Simulation summary

optPBE-vdW gives a Sn-for-Mg substitution (Sn_Mg) (next to 2 Ca and 10 Mg) in Ca1 Hf1 Mg14 [P6̄m2, #187] (1 out of 28) (remark: doubtful: it includes the strain energy of another functional's geometry) a substitution energy of -0.83 eV. r2SCAN+rVV10 gives the neutral Pb vacancy (V_Pb) in Cd3 Pb1 S4 [Pm, #6] (32-site supercell) a theoretical maximum gap around the Fermi energy of 1.386 eV and a theoretical HOMO-LUMO gap of 1.386 eV.